Simulation summary

r2SCAN+D3(BJ) predicts that an Al<sub>2</sub>InSb<sub>3</sub>(010) slab (Cc, #9) (20.0 Å slab) has a γ<sub>surf</sub> of 0.68 J m⁻². DFT (LDA) predicts that a two-dimensional crystal of ScHCl (R-3m, #166) (number of layers: 2) has an electron work function of 4.12 eV. DFT-HSE06 predicts that the (100) surface of WVO4 (Pmn21) (5.6 Å film) has an ionization potential of 5.19 eV. rev-vdW-DF2 predicts that hexagonal GaTe has an electronic density of states near the Fermi level (within about 0.4 eV) of 0.032 states/eV per atom. HSE06+D3 predicts that a two-dimensional crystal of ordered SnS<sub>0.5</sub>Se<sub>1.5</sub> (Cm, #8) (number of layers: 2) has a calculated E<sub>g</sub>^dir of 1.688 eV. DFT-PBEsol gives Zr<sub>5</sub>Mg<sub>4</sub> (I4/mmm, #139) a formation energy of 0.04 eV atom⁻¹. sX-LDA predicts that a (100)-oriented slab of ordered Cd<sub>0.5</sub>Hg<sub>0.5</sub>S (slab thickness ca. 10 Å, Miller indices {110} in the underlying cubic lattice, Te substitution at the outermost S positions) has a calculated electronic band gap of 0.96 eV. DFT-PBEsol gives a Sn<sub>2</sub>Au<sub>3</sub>Sb(001) slab (C2/c, #15) (9.5 Å slab) an electron work function of 4.32 eV. DFT-PBEsol gives a Nb<sub>2</sub>Ti(001) slab (Cmcm, #63) (4.7 Å slab) a γ<sub>surf</sub> of 2.08 J m⁻². DFT-HSE06 predicts that a C substitutional on N (C<sub>N</sub>) in Ba<sub>4</sub>N<sub>2</sub>FBr (R-3m, #166) (sublattice concentration 1/8) has a calculated widest DOS gap near the Fermi level E<sub>F</sub> of 1.191 eV, a calculated E<sub>LUMO</sub> − E<sub>HOMO</sub> of 1.191 eV, a net μ<sub>spin</sub> per cell of 1 Bohr magnetons and a largest on-site spin moment of 0.681 Bohr magnetons. DFT-r2SCAN gives CuCoRu (P-3m1, #164) a net spin moment of 0.81 μB per atom. DFT-HSE06 gives the (110) surface of KAg3Te2 (C2/m) (13.0 Å film) a calculated electronic band gap of 1.52 eV. DFT-r2SCAN predicts that B2 NpAs has a net spin moment of 1.99 μB per atom. PET-OMat-S (machine-learned potential) predicts that the neutral Cl self-interstitial (Cl<sub>i</sub>) in BiMgRbCl<sub>6</sub> (P312, #149) (27-atom cell, chemical potentials of the pure elements) has a ΔE<sub>f</sub> of 0.57 eV. DFT-HSE06 predicts that Al<sub>8</sub>CoLa<sub>2</sub> (Cmmm, #65) has an electronic density of states near the Fermi level (within about 0.4 eV) of 0.273 states/eV per atom. DFT-HSE06 gives a Sn<sub>4</sub>CoFe(100) slab (I422, #97) (12.6 Å slab) (remark: doubtful: it includes the strain energy of another functional's geometry) a γ<sub>surf</sub> of 0.84 J m⁻². DFT-PBEsol predicts that a neutral Cu antisite on the Rh site (Cu<sub>Rh</sub>) in CuRh (I4<sub>1</sub>/amd, #141) (supercell of 32 atoms, under copper-rich conditions) has a ΔE<sub>f</sub> of 0.14 eV. SevenNet-l3i5 (machine-learned potential) gives a neutral Ge antisite on the Sn site (Ge<sub>Sn</sub>) (2-fold site) in Sn<sub>2</sub>Ge<sub>2</sub>STe<sub>3</sub> (Pm, #6) (32-atom cell, chemical potentials of the pure elements) (remark: doubtful: it includes the strain energy of another functional's geometry) a ΔE<sub>f</sub> of 0.42 eV. DFT-r2SCAN predicts that Ni<sub>3</sub>Pt<sub>2</sub>Co<sub>2</sub> (I4/mmm, #139) has a unit cell dimension a of 2.645 Å, a cell length c of 24.29 Å, a crystallographic density D<sub>x</sub> of 13.37 g cm⁻³, an average nearest-neighbour interatomic distance of 2.490 Å and a shortest interatomic contact of 2.429 Å. DFT-PBEsol predicts that a Sr substitutional on Ba (Sr<sub>Ba</sub>) in LaBaTe<sub>2</sub> (R3m, #160) (sublattice concentration 1/7) has a substitutional energy of 0.26 eV. DFT-r2SCAN gives Sb substituting for Si in Cu2HgSiS3Te (Cm) (1 in 4) a substitutional energy of 1.86 eV. HSE12s gives Zn<sub>2</sub>SrCs<sub>2</sub>Se<sub>4</sub> (C2/m, #12) a calculated electronic band gap of 2.84 eV. DFT-PBEsol gives an IrMg<sub>2</sub>Si<sub>2</sub>(100) slab (P4/mbm, #127) (12.4 Å slab) an electron work function of 4.17 eV. DFT-PBEsol predicts that a neutral missing Mg atom (v<sub>Mg</sub>) in MnMgSi (P4/nmm, #129) (cell size N<sub>atoms</sub> = 24) has an average outward breathing displacement of the defect's nearest neighbours of -0.004 Å and a maximum host-atom displacement Δr<sub>max</sub> of 0.134 Å.